| formula | space group | case | theory | remark | (-/+) CTL above the VBM [eV] | (-/+) CTL below the CBM [eV] |
|---|---|---|---|---|---|---|
| As2O6Sr | P-31m, no. 162 | fluorine-for-oxygen substitution | r2SCAN with HSE06 band edges | further charges may be stable | 4.42 | 1.18 |